DFT results

Q: What does PBE give for iron nickel arsenide (FeNiAs$_6$) (C2/m)?
A: The heat of formation is -0.24 eV/atom.

Task: estimate the PW91 result for ordered Hf$_{0.5}$Ti$_{0.5}$WSi$_2$ (Pmm2) (remark: doubtful: it includes the strain energy of another functional's geometry).
Answer: heat of formation -0.21 eV/atom